Computed values

crystal & system & method & remark & principal component of A(¹⁴N) with the smallest absolute value [MHz] & ¹⁴N principal hyperfine coupling constant (middle by magnitude) [MHz] & ¹⁴N hyperfine A-tensor eigenvalue with the largest absolute value [MHz] & core spin-polarisation contribution to the ¹⁴N Fermi contact term [MHz] \\
\hline
β-Si$_3$N$_4$ & As$_{\mathrm{Si}}$, charge 0, spin 1/2, about Cs symmetry, nucleus: N with 2 Si at 1.73 Å and 1 As at 1.84 Å, 1.84 Å from the atom with the most spin & HSE06 & this charge is never the stable one & 28.4 & 29.0 & 39.2 & -2.54 \\